Calculated properties

tetragonal NbV5C4 in P4/m / SCAN (remark: doubtful: it includes the strain energy of another functional's geometry) / E_form -0.30 eV/atom
cubic La3FeIn in Pm-3m / PBEsol / E_form -0.23 eV/atom